Calculated properties

formula; space group; theory; ΔE_f [eV/atom]
K₃Ag₅F₁₆; P422; r2SCAN meta-GGA; -1.78